Computed values

cubic iron niobium fluoride FeNbF6 in Fm-3m, No. 225 by MS-B86bl → DOS within ~0.4 eV of EF 0.574 states/eV per atom, spin polarization around the Fermi energy -100 %, largest atomic spin magnetic moment 3.762 μB
In2Al5GaTe2Se2S4 in Cm by r2SCAN+D3(BJ) → harmonic average of the effective mass of holes over crystal directions 0.358 mₑ, mixing enthalpy with respect to Cm In2Al5GaTe4S4 and Cm In2Al5GaSe4S4 0.055 meV/atom
tetragonal niobium chromium nitride Nb4CrN5 in I4/m, No. 87 by MACE-MPA-0 (machine-learned potential) → bulk modulus B0 266 GPa
monoclinic yttrium scandium indium nitride YScIn2N4 in P2/m, No. 10, Pb on the Sc site, sublattice concentration 1/4 by EV93 (remark: doubtful) → total spin magnetic moment of the cell 0.317 μB, largest atomic spin magnetic moment 0.074 μB